Computed values

formula	symmetry	functional	cell volume per atom [A^3/atom]
double perovskite Eu₂HoTaO₆	-	DFT-r2SCAN	13.8
ZnGaGeN₃	Pna2₁, #33	DFT-HSE06	11.4